First-principles data

TiAuIn intermetallic in F-43m | DFT (PBEsol) | hole mass (harmonic mean over directions) 0.961 m_e | shear modulus (Hill average) 46.16 GPa | Young's modulus (Hill average) 122.7 GPa | elastic constant C11 164.9 GPa | elastic constant C12 96.55 GPa
In<sub>2</sub>TiCl<sub>6</sub> (indium titanium chloride) in C2/m | r2SCAN+rVV10 (remark: without LO-TO splitting) | highest zone-center phonon 338 cm-1